formula, method, remark, result
"Si(100) contacted by Ir2Si, with As segregation", r²SCAN with HSE06 band edges, this method failed its lab check, electron barrier 0.60 eV; hole barrier 0.52 eV
"Si(111) contacted by Sc3Si5, with N segregation", r²SCAN with HSE06 band edges, this method failed its lab check, electron barrier 0.21 eV; hole barrier 0.91 eV
Zr(0001)/LaYO3(100), r²SCAN+rVV10 with HSE06 band edges, this method failed a lab check: a barrier's change between two metals on one substrate, electron barrier 1.63 eV; hole barrier 4.73 eV
Ge(100) contacted by Ru2B3, r²SCAN with HSE06 band edges, this method failed its lab check, electron barrier 0.55 eV; hole barrier 0.10 eV
InGaP2(001) contacted by ZrN, r²SCAN with HSE06 band edges, this method failed a lab check: a barrier's change between two contacts on one III–V crystal; this method failed a lab check: a barrier's change between two nitrides or other such compounds on Si or Ge, electron barrier 0.71 eV; hole barrier 1.03 eV
a-Ta0.8Nd0.2O2.3 gate dielectric on GaN, r²SCAN with hybrid band edges, a learned potential made the glass; this method failed a lab check: barrier for electrons; 4f levels left out, electron barrier 1.526 eV
P63/mcm Sc5Si3(0001) on F-43m GaP(111)B, r²SCAN+rVV10 with HSE06 band edges, this method failed a lab check: a barrier's change between two metals on one substrate, electron barrier 1.02 eV; hole barrier 1.19 eV
Rh(100)/1L-WS2, r²SCAN+rVV10 with HSE06 band edges, "this method failed a lab check: a barrier's change between two contacts, against spectra", electron barrier 0.969 eV; hole barrier 1.097 eV
amorphous Si2Tb2O7 on InP, r²SCAN with hybrid band edges, a learned potential made the glass; this method failed its lab check; 4f levels left out, electron barrier 3.261 eV; hole barrier 2.652 eV
Bi(0001)/1L-phosphorene, r²SCAN+rVV10 with HSE06 band edges, "this method failed a lab check: a barrier's change between two contacts, against spectra", electron barrier 0.501 eV; hole barrier 1.016 eV
GaN(0001) contacted by TaPt3, r²SCAN with HSE06 band edges, this method failed its lab check, electron barrier 0.17 eV; hole barrier 2.99 eV
Sc2O3(110) (bixbyite type) with a Na(110) overlayer, r²SCAN+rVV10 with HSE06 band edges, -, electron barrier 1.26 eV